1. Sr2Ga3 (1 0 0) surface (Fdd2, no. 43), 13.0 Å thin film: GGA-PBEsol surface energy 0.77 J/m2
2. Zr2Co2Sn (1 0 0) surface (P4/mbm, no. 127), 10.6 Å thin film: GGA-PBEsol surface energy 1.95 J/m2
3. Ti5GeSb2 (I4/mcm), (101) surface, 6.9 Å film: r2SCAN+D3(BJ)-ATM (remark: doubtful: it includes the strain energy of another functional's geometry) surface energy 1.82 J/m2
4. NiAl4 (1 1 0) surface (I4/mmm, no. 139), 3.9 Å thin film: GGA-PBEsol surface energy 1.47 J/m2
5. AgCu2PSe4 (I-42m), (100) surface, 11.4 Å film: DFT-LDA (remark: doubtful: it includes the strain energy of another functional's geometry) surface energy 0.59 J/m2
6. AuAg2 (Immm), (100) surface, 10.0 Å film: GGA-PBEsol surface energy 1.21 J/m2
7. ZrIrP (10-10) surface (P-62m, no. 189), 16.6 Å thin film: GGA-PBEsol (remark: doubtful: the cell's symmetry or starting geometry may have kept it from a lower structure) surface energy 2.36 J/m2
8. AgGa2AsSe2 (1 0 0) surface (I-4m2, no. 119), 10.0 Å thin film: vdW-DF3-opt2 (remark: doubtful: it includes the strain energy of another functional's geometry) surface energy 0.54 J/m2
9. Mg3ZnAl3Ge2 (10-10) surface (P-62m, no. 189), 5.8 Å thin film: PET-OMat-S (machine-learned potential) surface energy 0.77 J/m2
10. Au2Cu2SnSb (1 0 0) surface (I4mm, no. 107), 6.2 Å thin film: r²SCAN surface energy 0.80 J/m2
11. LaPtGe2 (0 0 1) surface (Cmcm, no. 63), 8.8 Å thin film: PET-OMAD-S (machine-learned potential) surface energy 0.90 J/m2
12. Y2Rh2In (0 1 0) surface (Immm, no. 71), 11.6 Å thin film: r2SCAN+D3(BJ) surface energy 1.75 J/m2
13. AgInBi (F-43m), (110) surface, 12.0 Å film: PET-OMAD-S (machine-learned potential) surface energy 0.50 J/m2
14. Ag5Al2 (1 1 0) surface (I4/mmm, no. 139), 8.7 Å thin film: GGA-PBEsol surface energy 1.06 J/m2
15. CdHg2S3 (Imm2), (100) surface, 8.3 Å film: r²SCAN surface energy 0.30 J/m2
16. Ga2GeTe (I-42d), (110) surface, 16.8 Å film: HSE surface energy 0.57 J/m2